Calculations on SnZn3Fe8O16 in P-4m2 with PBE+U yield a ΔH<sub>f</sub> of -1.7 eV per atom.
Calculations on VCo<sub>2</sub>Ge in Fm-3m, No. 225 with PET-OMat-S (machine-learned potential) yield an average volume per atom of 12 Å^3/atom.